According to PET-MAD-S 1.6+D3(BJ) (machine-learned potential), HfZrS6 (Pm) has a VRH shear modulus G of 26.46 GPa, a VRH-averaged elastic modulus E of 64.71 GPa, a mixing energy relative to HfS<sub>3</sub> and ZrS<sub>3</sub> in the P21/m structure of 0.361 meV per atom and an isotropic Poisson ratio (VRH) of 0.223.